Simulation summary

Ru(0001), with a quarter layer of O in hcp hollows (2×2), surface Ru atom (bonded to H and 9 Ru, and to Se of the adsorbate; 1.1 Å below the adsorbate-free surface's top heavy atom) beside reacted H2Se (split into HSe (on Ru) and H (on Ru)), coverage 0.99 per nm² by r2SCAN on r2SCAN+rVV10 geometries (remark: other products may be lower) => net Bader charge of the ruthenium atom in the ground state 0.08 e, q_Bader(Ru) with the core hole (hole charge included) -0.23 e